{"formula": "TiTaC2", "sg": "No. 123", "case": "(110) slab, 8.8 Å film", "xc": "PBEsol", "mean density of states in a window of roughly ±0.2 eV centred on EF [states/eV per atom]": 0.222}